Formula & Space group & System & Theory & Theoretical smallest direct gap [eV] & experiment \\
\hline
As$_{2}$Se$_{3}$ & C2/m & +2% biaxial strain parallel to (100), zero out-of-plane strain & HSE06@PBE & 1.067 & unstrained As2Se3 (phase not stated): smallest direct gap = 2.2 eV (single crystal, optical absorption and photoconduction) \\
cubic perovskite caesium cadmium fluoride & - & -2.4% biaxial (001) strain at constant perpendicular cell length & HSE06 & 7.065 & - \\